Computed values

PtS(101)/CdCl2(0001) interface / r2SCAN+rVV10 / ideal work of separation 0.236 J/m² / minimum interfacial distance 3.39 angstrom / interface dipole 0.115 eV
TiN(001)/Hf-terminated SrHfO3(010) interface / r2SCAN+rVV10 with HSE06 band edges / Ec − EF at the interface 1.56 eV
BaSnS3 (Pnma) / DFT-HSE06 / smallest vertical energy difference, up to 5 eV, between the electron band and the next band near the conduction band edge in HSE06 0.00 eV
Fd-3m ZnAl2O4(100) on Fd-3m Si(100), fit 2 / r2SCAN+rVV10 with HSE06 band edges / band offset VBM(film) − VBM(substrate) -3.50 eV / band offset CBM(film) − CBM(substrate) 1.43 eV
ZrSe2/Mo0.5W0.5Se2 van der Waals heterostructure / r2SCAN+rVV10 with HSE06 band edges (remark: this method failed a lab check: barrier for holes) / band offset VBM(bottom layer) − VBM(top layer) 0.498 eV
MoSeTe/MoSe2 van der Waals heterostructure / r2SCAN+rVV10 with HSE06 band edges (remark: this method failed a lab check: barrier for holes) / band offset VBM(bottom layer) − VBM(top layer) -0.567 eV
tetragonal YSi2(001)/Cu2ZnSnS4(100) interface / r2SCAN+rVV10 / minimum interfacial distance 2.19 angstrom / interface dipole -0.406 eV
Pb(111)/Bi2Se3(0001) interface / r2SCAN+rVV10 / minimum interfacial distance 3.28 angstrom / interface dipole -0.913 eV